## amorphous HfO2 with 6.7 OH groups/nm², C atom (bonded to 4 C) of intact adsorbed tBuCOOH, 0.84 nm⁻² coverage
r2SCAN+rVV10 results
remark: one small patch, and a learned potential made the glass; at best metastable, as a reacted form is lower
shortest bond length C-C: 1.52 Å
longest bond length C-C: 1.54 Å
height above the adsorbate-free surface's top heavy atom: 0.4 Å

## gaseous methoxo(methyl)bis(methylcyclopentadienyl)zirconium (Zr(MeCp)2Me(OMe)), C atom (bonded to 3 C and Zr; one of 2 alike), isolated molecule
r2SCAN+rVV10 results
shortest bond length C-C: 1.41 Å
longest bond length C-C: 1.49 Å
bond length C-Zr: 2.58 Å

## bare Mo(110), C atom (bonded to 2 C and N, and to Mo of the surface) of intact adsorbed aniline, coverage 0.89 per nm²
r2SCAN+rVV10 results
shortest bond length C-C: 1.43 Å
longest bond length C-C: 1.45 Å
bond length C-N: 1.44 Å
bond length C-Mo (to the surface): 2.52 Å
height above the adsorbate-free surface's top heavy atom: 2.2 Å

## gaseous (tert-butyl)arsine (AsH2(tBu)), C atom (bonded to 3 C and As), isolated molecule
r2SCAN+rVV10 results
shortest bond length C-C: 1.52 Å
longest bond length C-C: 1.53 Å
bond length C-As: 2.01 Å

## bare TiN (100) substrate, C atom (in C4F5; bonded to 2 C, and to Ti of the surface) of reacted hexafluorobutadiene (split into C4F5 (on Ti) and F (on Ti)), 0.86 nm⁻² coverage
r2SCAN+rVV10 results
remark: other products may be lower
shortest bond length C-C: 1.32 Å
longest bond length C-C: 1.43 Å
bond length C-Ti (to the surface): 2.20 Å
height above the adsorbate-free surface's top heavy atom: 2.2 Å

## gaseous 1-methylcyclopentadiene (MeCpH), C atom (bonded to 3 C), isolated-molecule calculation
r2SCAN+rVV10 results
shortest bond length C-C: 1.35 Å
longest bond length C-C: 1.50 Å

## bare MgO (100) substrate, C atom (bonded to 2 C and N) of intact adsorbed aniline, 0.71 nm⁻² coverage
r2SCAN+rVV10 results
shortest bond length C-C: 1.39 Å
longest bond length C-C: 1.40 Å
bond length C-N: 1.40 Å
height above the adsorbate-free surface's top heavy atom: 2.8 Å

## low-cristobalite SiO2 (101) facet terminated by single silanols at 4.9/nm², C atom (in C12H15Hf; bonded to 3 C and Hf; one of 2 alike) of the adsorbed product of the step O-Hf(MeCp)2(OMe)* → O-HfH(MeCp)2* + H2C=O (earlier: Hf(MeCp)2Me(OMe) binds at O-H and loses Me as CH4), 0.61 nm⁻² coverage
r2SCAN+rVV10 results
remark: the product may have lower forms
shortest bond length C-C: 1.42 Å
longest bond length C-C: 1.49 Å
bond length C-Hf: 2.55 Å
height above the adsorbate-free surface's top heavy atom: 3.0 Å

## pristine rhodium (111) substrate, C atom (bonded to 2 C and N, and to Rh of the surface) of intact adsorbed aniline, 1.01 nm⁻² coverage
r2SCAN+rVV10 results
shortest bond length C-C: 1.43 Å
longest bond length C-C: 1.46 Å
bond length C-N: 1.44 Å
bond length C-Rh (to the surface): 2.19 Å
height above the adsorbate-free surface's top heavy atom: 2.1 Å

## diamond(100)-(2×1), with one H on each dimer atom, surface C atom (bonded to 4 C; 1.6 Å below the surface's top heavy atom; one of 8 alike)
r2SCAN+rVV10 results
shortest bond length C-C: 1.56 Å
longest bond length C-C: 1.58 Å

## pristine cobalt (0001) substrate, C atom (in C7H10Pt; bonded to 3 C and Pt) of reacted Pt(MeCp)Me3 (split into C7H10Pt (on Co) and 2 × CH3 (on Co)), 1.19 nm⁻² coverage
r2SCAN+rVV10 results
remark: other products may be lower
shortest bond length C-C: 1.43 Å
longest bond length C-C: 1.50 Å
bond length C-Pt: 2.27 Å
height above the adsorbate-free surface's top heavy atom: 3.8 Å

## bare CoSi2(111), ending in a Si-Co-Si trilayer, C atom (bonded to 3 C and N) of intact adsorbed tBuNH2, coverage 0.91 per nm²
r2SCAN+rVV10 results
shortest bond length C-C: 1.52 Å
longest bond length C-C: 1.53 Å
bond length C-N: 1.52 Å
height above the adsorbate-free surface's top heavy atom: 3.1 Å

## Ru(0001)-(2×2) with 0.25 ML of O in hcp sites, C atom (in C7H9; bonded to 3 C, and to Ru of the surface) of the adsorbed product of the step Ru(EtCp)2 → Ru(EtCp)* + EtCp*, 0.99 nm⁻² coverage
r2SCAN+rVV10 results
remark: the product may have lower forms
shortest bond length C-C: 1.43 Å
longest bond length C-C: 1.50 Å
bond length C-Ru (to the surface): 2.28 Å
height above the adsorbate-free surface's top heavy atom: 1.2 Å

## H-covered Si(100)-p(2×1) with all dimers doubly occupied (one H per dimer Si), C atom (in C7H7O; bonded to 3 C) of reacted benzaldehyde (turned into C7H7O (with H from the slab, on Si)), 0.85 nm⁻² coverage
r2SCAN+rVV10 results
remark: other products may be lower
shortest bond length C-C: 1.39 Å
longest bond length C-C: 1.50 Å
height above the adsorbate-free surface's top heavy atom: 2.8 Å

## clean Ge(100)-p(2×2) with buckled dimers, C atom (bonded to 2 C and O) of intact adsorbed acetylacetone (enol), 0.78 nm⁻² coverage
r2SCAN+rVV10 results
shortest bond length C-C: 1.35 Å
longest bond length C-C: 1.49 Å
bond length C-O: 1.36 Å
height above the adsorbate-free surface's top heavy atom: 2.1 Å

## bare AlN(10-10), C atom (bonded to 2 C and O, and to N of the surface) of intact adsorbed acetylacetone (enol), coverage 1.08 per nm²
r2SCAN+rVV10 results
remark: at best metastable, as a reacted form is lower
shortest bond length C-C: 1.50 Å
longest bond length C-C: 1.53 Å
bond length C-O: 1.57 Å
bond length C-N (to the surface): 1.46 Å
height above the adsorbate-free surface's top heavy atom: 1.5 Å

## pristine tungsten (110) substrate, C atom (in C10H9ClHf; bonded to 2 C and Hf, and to 2 W of the surface) of reacted HfCp2Cl2 (split into C10H9ClHf (on W), H (on W) and Cl (on W)), 0.88 nm⁻² coverage
r2SCAN+rVV10 results
remark: other products may be lower
shortest bond length C-C: 1.44 Å
longest bond length C-C: 1.47 Å
bond length C-Hf: 2.50 Å
shortest bond length C-W (to the surface): 2.26 Å
longest bond length C-W (to the surface): 2.37 Å
height above the adsorbate-free surface's top heavy atom: 1.9 Å

## pristine iridium (111) substrate, C atom (in C14H17Ru; bonded to 3 C and Ru) of reacted Ru(EtCp)2 (split into C14H17Ru (on Ir) and H (on Ir)), 0.98 nm⁻² coverage
r2SCAN+rVV10 results
remark: other products may be lower
shortest bond length C-C: 1.42 Å
longest bond length C-C: 1.50 Å
bond length C-Ru: 2.25 Å
height above the adsorbate-free surface's top heavy atom: 3.9 Å

## bare cubic TaN(100), distorted, C atom (in C4F2; bonded to 2 C, and to Ta of the surface) of reacted hexafluorobutadiene (split into C4F2 (on N and Ta) and 4 × F (on Ta)), coverage 0.65 per nm²
r2SCAN+rVV10 results
remark: the thin slab distorts; the surface is metastable, as it has a lower form; other products may be lower
shortest bond length C-C: 1.37 Å
longest bond length C-C: 1.39 Å
bond length C-Ta (to the surface): 2.13 Å
height above the adsorbate-free surface's top heavy atom: 1.4 Å